Computed values

## gaseous SnFBr2, name: dibromofluorotin
binary-encounter-Bethe (BEB) theory on G0W0 levels//ωB97X-D3(BJ) results
remark: not checked against measurements
position of the maximum in the electron ionisation cross-section: 66 eV

## gaseous PH2(OH), name: hydroxyphosphine
binary-encounter-Bethe (BEB) theory on G0W0 levels//ωB97X-D3(BJ) results
remark: not checked against measurements
position of the maximum in the electron ionisation cross-section: 73 eV

## gaseous PF2, name: phosphorus difluoride
binary-encounter-Bethe (BEB) theory on G0W0 levels//ωB97X-D3(BJ) results
remark: not checked against measurements
position of the maximum in the electron ionisation cross-section: 96 eV

## gaseous Si(NMe2)(OMe), name: (dimethylamido)(methoxo)silicon
binary-encounter-Bethe (BEB) theory on G0W0 levels//ωB97X-D3(BJ) results
remark: not checked against measurements
position of the maximum in the electron ionisation cross-section: 73 eV

## gaseous SeCl(NCO), name: chloro(isocyanato)selenium
binary-encounter-Bethe (BEB) theory on G0W0 levels//ωB97X-D3(BJ) results
remark: not checked against measurements
position of the maximum in the electron ionisation cross-section: 76 eV

## gaseous SiMe3(OAc), name: (acetato)trimethylsilane
binary-encounter-Bethe (BEB) theory on G0W0 levels//ωB97X-D3(BJ) results
remark: not checked against measurements
position of the maximum in the electron ionisation cross-section: 77 eV

## gaseous AlMe(vinyl), name: methyl(vinyl)aluminium
binary-encounter-Bethe (BEB) theory on G0W0 levels//ωB97X-D3(BJ) results
remark: not checked against measurements
position of the maximum in the electron ionisation cross-section: 63 eV

## gaseous Me2S, name: dimethyl sulfide
binary-encounter-Bethe (BEB) theory on G0W0 levels//ωB97X-D3(BJ) results
remark: not checked against measurements
position of the maximum in the electron ionisation cross-section: 67 eV

## gaseous InBr3(OMe2), name: tribromo(dimethyl ether)indium
binary-encounter-Bethe (BEB) theory on G0W0 levels//ωB97X-D3(BJ) results
remark: not checked against measurements
position of the maximum in the electron ionisation cross-section: 68 eV

## gaseous BuPO3H2, name: butylphosphonic acid
binary-encounter-Bethe (BEB) theory on G0W0 levels//ωB97X-D3(BJ) results
remark: not checked against measurements
position of the maximum in the electron ionisation cross-section: 82 eV

## gaseous SbCl3(thf), name: trichloro(tetrahydrofuran)antimony
binary-encounter-Bethe (BEB) theory on G0W0 levels//ωB97X-D3(BJ) results
remark: not checked against measurements
position of the maximum in the electron ionisation cross-section: 70 eV

## gaseous In(vinyl)2, name: divinylindium
binary-encounter-Bethe (BEB) theory on G0W0 levels//ωB97X-D3(BJ) results
remark: not checked against measurements
position of the maximum in the electron ionisation cross-section: 70 eV

## gaseous SnS, name: tin monosulfide
binary-encounter-Bethe (BEB) theory on G0W0 levels//ωB97X-D3(BJ) results
remark: not checked against measurements
position of the maximum in the electron ionisation cross-section: 50 eV

## gaseous SiI4, name: silicon tetraiodide
binary-encounter-Bethe (BEB) theory on G0W0 levels//ωB97X-D3(BJ) results
remark: not checked against measurements
position of the maximum in the electron ionisation cross-section: 53 eV

## gaseous Et2S2, name: diethyl disulfide
binary-encounter-Bethe (BEB) theory on G0W0 levels//ωB97X-D3(BJ) results
remark: not checked against measurements
position of the maximum in the electron ionisation cross-section: 67 eV

## gaseous c-Si6H12, name: cyclohexasilane
binary-encounter-Bethe (BEB) theory on G0W0 levels//ωB97X-D3(BJ) results
remark: not checked against measurements
position of the maximum in the electron ionisation cross-section: 55 eV